Within HISS, O vacancy with 2 added H atoms near the amorphous SiO2/amorphous InGaZnO4 interface (1.3 Å into the amorphous InGaZnO4 from interface 1) (remark: one site in one model; a lower structure may be missing; not checked against measurements) is found to have a binding energy (positive if bound) relative to 2 free H atoms (charge +2 before and after) of 5.64 eV.
Within hybrid DFT (HSE06), O vacancy with 2 added H atoms near the amorphous Al2O3/amorphous InGaZnO4 interface (0.2 Å into the amorphous InGaZnO4 from interface 1) (remark: one site in one model; a lower structure may be missing; the passivant doesn't stay bonded at the defect; an unsure charge correction; its depth differs with its charge; not checked against measurements) is found to have a binding energy (positive if bound) relative to 2 free H atoms (Fermi level at the VBM of amorphous InGaZnO4) of 10.22 eV and a binding energy (positive if bound) relative to 2 free H atoms (Fermi level at mid-gap of amorphous InGaZnO4) of 7.59 eV.
Within hybrid DFT (HSE06), an O vacancy with added 2 H near the interface of amorphous Al2O3 on amorphous InGaZn4O7 (0.2 Å into the amorphous InGaZn4O7 from interface 2) (remark: one site in one model; includes a wider rearrangement of the stack; not checked against measurements) is found to have a binding energy (positive if bound) relative to 2 free H atoms (charge +1 before and after) of 4.61 eV, a binding energy (positive if bound) relative to 2 free H atoms (charge 0 before and after) of 4.62 eV and a binding energy (positive if bound) relative to 2 free H atoms (Fermi level at the CBM of amorphous InGaZn4O7) of 5.69 eV.